First-principles data

According to PET-MAD-S 1.6 (machine-learned potential), the (100) surface of Sr2Ca2SiGe (space group Pmn21) (9.8 Å film) has a specific surface energy of 0.81 J/m².
At the rigid-ion Morse (force field) level, the (010) facet of TiSiO₄ (space group Cmmm) (9.5 Å thick) shows a specific surface energy of 1.78 J/m².
At the PBEsol level, the (10-10) facet of RbFeCl₃ (space group P6₃/mmc) (12.2 Å thick) shows a specific surface energy of 0.08 J/m².
At the PBE level, the (10-10) facet of hexagonal CdTe (8.1 Å thick) shows a specific surface energy of 0.17 J/m².
At the RPBE level, the (110) facet of antifluorite Li₂S (space group Fm-3m) (10.1 Å thick) (remark: doubtful: it includes the strain energy of another functional's geometry) shows a specific surface energy of 0.53 J/m².
At the PET-OMat-S (machine-learned potential) level, the (101) facet of Co₂NiSi₆ (space group I4/mmm) (7.4 Å thick) shows a specific surface energy of 1.56 J/m².
At the WC level, the (100) facet of IrTe₂ (space group C2/m) (10.0 Å thick) (remark: doubtful: it includes the strain energy of another functional's geometry) shows a specific surface energy of 0.70 J/m².
At the PBE level, the (110) facet of chalcopyrite ZnSnP₂ (6.0 Å thick) (remark: doubtful: it includes the strain energy of another functional's geometry) shows a specific surface energy of 0.79 J/m².
According to SevenNet-l3i5 (machine-learned potential), the (001) surface of Ba2IrO4 (space group I4/mmm) (13.1 Å film) has a specific surface energy of 0.36 J/m².
According to LDA, the (010) surface of IrAl3 (space group C2/m) (8.7 Å film) (remark: doubtful: it includes the strain energy of another functional's geometry) has a specific surface energy of 1.89 J/m².
At the PBE level, the (100) facet of ordered Sc₀.₈Al₀.₂N (space group C2/m) (4.5 Å thick) shows a specific surface energy of 3.35 J/m².
According to rSCAN, the (11-20) facet of Al₂NP (space group P3m1) (3.5 Å thick) (remark: doubtful: it includes the strain energy of another functional's geometry) has a specific surface energy of 0.42 J/m².
At the MACE-MPA-0 (machine-learned potential) level, the (010) facet of Ba₂Sn (space group Pnma) (8.3 Å thick) shows a specific surface energy of 0.41 J/m².
At the rigid-ion Morse (force field) level, the (100) facet of ordered Mg₀.₆Zn₀.₄O (space group C2/m) (17.1 Å thick) shows a specific surface energy of 2.78 J/m².
At the r²SCAN level, the (11-20) facet of InGaNAs (space group R3m) (3.6 Å thick) shows a specific surface energy of -0.01 J/m².
According to RPBE, the (101) facet of Ir₂Cu (space group I4/mcm) (7.1 Å thick) (remark: doubtful: it includes the strain energy of another functional's geometry) has a specific surface energy of 0.66 J/m².